[PBE] Fe6GaSb (P-6m2), no spin: unit-cell edge length a = 5.208 angstrom, c-axis length = 4.087 angstrom, volumetric mass density = 9.107 g/cm^3, average distance from each atom to its closest neighbor = 2.484 angstrom
[HSE06@PBE] HgNbSeS2, sheet: EA = 4.2 eV
[PBEsol] LiMg2Mn3O8 (R3m), at 5 GPa: atomic volume = 10 Å^3/atom
[PET-OMAD-S+D3(BJ) (machine-learned potential)] Sb4Se3Te3 (#6), -1% uniaxial strain along [100]: atomic volume = 27 Å^3/atom
[PET-OMAD-S (machine-learned potential)] LiGaC (#216): lowest optical-branch frequency at the BZ center (negative for an imaginary mode) = 435.0 cm^-1
[PBEsol] SnGe3 (P63mc), +0.5% biaxial strain in the (0001) plane: unit-cell edge length a = 4.187 angstrom, c-axis length = 13.64 angstrom, volumetric mass density = 5.396 g/cm^3, average distance from each atom to its closest neighbor = 2.522 angstrom, shortest center-to-vertex distance in the Sn coordination polyhedron = 2.599 angstrom, longest center-to-vertex distance in the Sn coordination polyhedron = 2.642 angstrom
[PBE] Ti2MoRu (#10), on the lattice of Ti2MoFe: near-Fermi-level density of states (DOS, window half-width ≈ 0.2 eV) = 1.040 states/eV per atom, mean carrier speed at the Fermi energy = 3.715 10⁵ m/s
[PBE] wurtzite MgTe (P63mc), at 3 GPa (remark: without LO-TO splitting): highest-frequency Γ mode without LO–TO splitting = 278 cm^-1